{"compound": "triniobium aluminide", "space_group": "Pm-3n", "system": "freestanding nanowire (growth direction [100], diameter 1.02 nm), 24 atoms per repeat, as Al6Nb18", "method": "r²SCAN", "remark": "not checked against measurements; magnetic here, unlike the bulk, perhaps spuriously", "E − E_bulk per atom at 0 K [eV per atom]": 1.047, "surface excess energy based on nominal area at 0 K [J/m^2]": 2.42}
{"compound": "Al1 Sc1", "space_group": "Pm-3m", "system": "freestanding 2.87 nm thick membrane with (100) surface orientation, made, 17 atomic layers, both faces Al-terminated", "method": "RPBE on rescaled r2SCAN geometries", "remark": "not checked against measurements", "excess energy with respect to bulk at 0 K with metallic aluminum as the reference for surplus atoms [eV per atom]": 0.089, "nominal-area surface energy γ (0 K, excess atoms at the chemical potential of bulk Al metal) [J/m^2]": 1.04}
{"compound": "Al3 Hf1", "space_group": "I4/mmm", "system": "freestanding nanowire (growth direction [110], diameter 0.97 nm), D022 structure, 24 atoms per repeat, as Al18Hf6", "method": "r²SCAN", "remark": "not checked against measurements", "E − E_bulk per atom at 0 K [eV per atom]": 0.806, "surface excess energy based on nominal area at 0 K [J/m^2]": 1.84}
{"compound": "Al3 Ni2", "space_group": "P-3m1", "system": "freestanding nanowire (growth direction [2-1-10], diameter 1.08 nm), 27 atoms per repeat, as Al16Ni11", "method": "PBEsol on rescaled r2SCAN geometries", "remark": "not checked against measurements", "excess energy with respect to bulk at 0 K with metallic nickel as the reference for surplus atoms [eV per atom]": 0.670, "nominal-area surface energy γ (0 K, excess atoms at the chemical potential of bulk Ni metal) [J/m^2]": 2.14}